Computed values

Within r2SCAN, a (301) slab of B27 YCu is found to have a surface energy of 1.26 J/m2.
The (0001) surface of Zr2AuZn16 (R3m) was studied in r2SCAN, where its surface energy equals 1.17 J/m2.
The (201) surface of MgP2 (Pna21) was studied in r2SCAN, where its surface energy equals 0.72 J/m2.
Within r²SCAN+rVV10, the (11-22) surface of Zr5Pb3 (P63/mcm) is found to have a surface energy of 1.60 J/m2.
Within r2SCAN, a (001) slab of Sc4SiSe3 (I4/mmm) is found to have a surface energy of 0.67 J/m2.
A (131) slab of Mg3V2O8 (magnesium orthovanadate) (Cmce) was studied in r²SCAN+rVV10, where its surface energy equals 1.15 J/m2.
Within r²SCAN+rVV10, a (102) slab of AgCuInGaTe4 (I-4) is found to have a surface energy of 0.43 J/m2.
A (100) slab of strontium silver oxide (SrAg2O2) (I4_1/amd) was studied in r2SCAN, where its surface energy equals 0.62 J/m2.